DFT results

According to hybrid DFT (HSE06), AlY8 in I4/mmm, #139 has a calculated band gap of 0.00 eV.
According to DFT (r2SCAN), the Pt5Co3Fe2 (1 1 0) surface in P4/mmm, #123 (film 3.8 angstroms in thickness) has a calculated band gap of 0.00 eV.
At the DFT (r2SCAN) level, the Sn3In (11-20) surface in P-6m2, #187 (film 9.9 angstroms in thickness) shows a calculated band gap of 0.00 eV.
According to hybrid DFT (HSE06), CoSc2As in Amm2, #38 has a calculated band gap of 0.00 eV.
At the DFT (r2SCAN) level, Hf4InGaC2 in C2/m shows a calculated band gap of 0.00 eV.
According to DFT (r2SCAN), the Pd7V (1 0 0) surface in I4/mmm, #139 (film 7.7 angstroms in thickness) has a calculated band gap of 0.00 eV.
At the DFT (r2SCAN) level, 1T-SiTe2 in P-3m1 shows a calculated band gap of 0.00 eV.
According to hybrid DFT (HSE06), the RuMoV (1 1 0) surface in P4/nmm, #129 (film 8.5 angstroms in thickness) has a calculated band gap of 0.00 eV.
According to HSE03, a (110) film of Cs2TcBr6 (about 11 Å thick (on the ordered crystal's own axes)) (remark: doubtful: the run may have ended in a false, metastable or unconverged electronic or spin state) has a calculated band gap of 0.00 eV.
According to hybrid DFT (HSE06), the (10-10) surface of CrIr5 in P-62m (12.2 Å film) has a calculated band gap of 0.00 eV.
According to DFT (r2SCAN), Ir3PdYb2 in R-3m, #166 (remark: 4f levels left out) has a calculated band gap of 0.00 eV.
At the HSE12+SOC level, the (001) surface of YAl in Cmcm (6.6 Å film) shows a calculated band gap of 0.00 eV.
According to HSE06+D3(BJ), In2TeSe in P-3m1, #164 has a calculated band gap of 0.92 eV.
At the hybrid DFT (HSE06) level, the AuLiS2 (1 0 0) surface in C2/m, #12 (film 10.1 angstroms in thickness) (remark: doubtful: two programs disagree under PBEsol) shows a calculated band gap of 1.39 eV.
According to PBEsol+SOC, the Zn2CoMn (1 0 0) surface in I4/mmm, #139 (film 3.6 angstroms in thickness) has a calculated band gap of 0.00 eV.
According to DFT-PBEsol, the AuMgSb (1 1 0) surface in F-43m, #216 (film 11.4 angstroms in thickness) has a calculated band gap of 0.00 eV.